Computed values

Compound & Space group & System & Theory & Result \\
\hline
Ba$_2$SrSi$_6$ & #164 & +1.5% biaxial strain in the (10-10) plane, other dimensions held & GGA-PBEsol & mean distance to the closest neighbouring atom 2.700 Å; minimum distance from Sr to its nearest neighbors 3.161 Å; largest Sr–ligand distance in the first coordination shell 3.187 Å \\
cesium lead fluoride (CsPbF$_3$) & #221 & on the lattice of CsCaF3 & GGA-PBEsol & mean distance to the closest neighbouring atom 2.434 Å; avg. NN distance at the Pb site (6 neighbors) 2.248 Å \\